melt-quenched amorphous S-Se-Ge (37 at.% Se and 6 at.% Ge, balance S) was studied in r2SCAN+rVV10 (remark: a learned potential made the glass), where its harmonic specific heat at 100 K equals 0.284 kJ/(kg K), its harmonic specific heat at 150 K equals 0.352 kJ/(kg K), its harmonic specific heat at 200 K equals 0.394 kJ/(kg K), its harmonic specific heat at 250 K equals 0.419 kJ/(kg K), its harmonic specific heat at room temperature equals 0.436 kJ/(kg K) and its harmonic specific heat at 400 K equals 0.454 kJ/(kg K).
Within r2SCAN+rVV10, melt-quenched amorphous tin gallium zinc oxide (Ga/(Sn+Ga+Zn) = 0.45, Zn/(Sn+Ga+Zn) = 0.08) (remark: a learned potential made the glass; this method failed its lab check; its conductivities tend to be low) is found to have a κAF(600 K) of 0.978 W m-1 K-1.
Within r2SCAN+rVV10, melt-quenched amorphous Ge-Se-As (31 at.% Se and 27 at.% As, balance Ge) (remark: a learned potential made the glass) is found to have a volumetric mass density of 4.842 g/cm3, an elastic modulus of 35.575 GPa, a CN_avg of 3.103, a mean bond length of 2.465 Å and a per-atom formation energy of -0.024 eV/atom.
amorphous Zn47Sn37Ga16 oxide was studied in r2SCAN (remark: a learned potential made the glass), where its ε(0) equals 14.208.
melt-quenched amorphous Si0.214B0.243N0.543:H (30 at.% H, ρ = 2.367 g/cm³) was studied in r2SCAN+rVV10 (remark: a learned potential made the glass), where its dielectric constant (electronic part) equals 3.92 and its static permittivity εs equals 7.12.
melt-quenched amorphous silicon calcium oxide (Ca/(Si+Ca) = 0.34) was studied in r2SCAN+rVV10 (remark: a learned potential made the glass; this method failed its lab check; its conductivities tend to be low), where its κAF(100 K) equals 0.436 W m-1 K-1, its κAF(150 K) equals 0.591 W m-1 K-1, its κAF(200 K) equals 0.693 W m-1 K-1, its κAF(250 K) equals 0.765 W m-1 K-1, its κAF(400 K) equals 0.889 W m-1 K-1 and its κAF(500 K) equals 0.933 W m-1 K-1.
Within r2SCAN with HSE06's shift, melt-quenched amorphous hafnium aluminum lanthanum oxide (Al/(Hf+Al+La) = 0.3, La/(Hf+Al+La) = 0.19) (remark: a learned potential made the glass) is found to have a computed Tauc gap of 5.690 eV and a RI at 633 nm of 1.978.
Within r2SCAN+rVV10, melt-quenched amorphous silicon lanthanum aluminum oxide (La/(Si+La+Al) = 0.19, Al/(Si+La+Al) = 0.14) (remark: a learned potential made the glass) is found to have a density d of 3.21 g/cm3.
Within r2SCAN+rVV10, amorphous Al70Hf22Si8 oxynitride with 34% N (remark: a learned potential made the glass; this method failed its lab check; its conductivities tend to be low) is found to have a κAF(100 K) of 0.386 W m-1 K-1, a κAF(150 K) of 0.613 W m-1 K-1, a κAF(200 K) of 0.794 W m-1 K-1, a κAF(250 K) of 0.932 W m-1 K-1, a κAF(400 K) of 1.17 W m-1 K-1 and a κAF(500 K) of 1.25 W m-1 K-1.
Within r2SCAN+rVV10, amorphous Ge18Se70Te12 (remark: a learned potential made the glass) is found to have a harmonic specific heat at 500 K of 0.293 kJ/(kg K) and a harmonic specific heat at 600 K of 0.294 kJ/(kg K).
Within r2SCAN+rVV10, melt-quenched amorphous HfAlZrON (25.5 at.% Hf, 7.5 at.% Al, 4.5 at.% Zr, 45 at.% O and 17.5 at.% N) (remark: a learned potential made the glass) is found to have a Cahill-Pohl lower limit to the thermal conductivity at room temperature of 0.99 W m-1 K-1, a Cahill-Pohl minimum thermal conductivity at high temperature of 1.1 W m-1 K-1, a longitudinal wave velocity of 5.31 km s⁻¹ and a transverse sound speed cT of 2.73 km s⁻¹.
Within r2SCAN+rVV10, melt-quenched amorphous aluminum germanium strontium oxide (Ge/(Al+Ge+Sr) = 0.36, Sr/(Al+Ge+Sr) = 0.11) (remark: a learned potential made the glass) is found to have a mean Born effective charge of aluminum of 2.76 e, a mean Born effective charge of germanium of 3.31 e, a mean Born effective charge of oxygen of -1.80 e and a mean Born effective charge of strontium of 2.52 e.
Within r2SCAN+rVV10, melt-quenched amorphous Sb-Se-Te-S (21 at.% Se, 14 at.% Te and 13 at.% S, balance Sb) (remark: a learned potential made the glass) is found to have a volumetric mass density of 5.394 g/cm3, an elastic modulus of 21.516 GPa, a CN_avg of 2.672, a mean bond length of 2.738 Å and a per-atom formation energy of -0.073 eV/atom.
Within r2SCAN+rVV10, melt-quenched amorphous aluminum hafnium silicon oxide (Al0.86Hf0.07Si0.07O1.57) (remark: a learned potential made the glass) is found to have a Cahill-Pohl lower limit to the thermal conductivity at room temperature of 1.4 W m-1 K-1, a Cahill-Pohl minimum thermal conductivity at high temperature of 1.7 W m-1 K-1, a longitudinal wave velocity of 7.29 km s⁻¹ and a transverse sound speed cT of 4.00 km s⁻¹.
Within r2SCAN+rVV10, melt-quenched amorphous SiBON (29.2 at.% Si, 7.8 at.% B, 49.2 at.% O and 13.9 at.% N) (remark: a learned potential made the glass) is found to have a volumetric mass density of 2.299 g/cm3, an elastic modulus of 82.229 GPa, a mean coordination of the cations of 3.748, a mean bond length of 1.613 Å and a per-atom formation energy of -2.400 eV/atom.
amorphous Hf64Si22Zr14 oxide was studied in r2SCAN+rVV10 (remark: a learned potential made the glass), where its harmonic specific heat at 100 K equals 0.134 kJ/(kg K), its harmonic specific heat at 150 K equals 0.201 kJ/(kg K), its harmonic specific heat at 200 K equals 0.254 kJ/(kg K), its harmonic specific heat at 250 K equals 0.295 kJ/(kg K), its harmonic specific heat at room temperature equals 0.326 kJ/(kg K) and its harmonic specific heat at 400 K equals 0.368 kJ/(kg K).